Simulation summary

We ran GW (G0W0 from PBE) on t-HfO2 and found that its computed VBM–CBM gap is 6.1 eV. Measurements on HfO2 (phase not stated) find a band gap of 5.5 eV (bulk).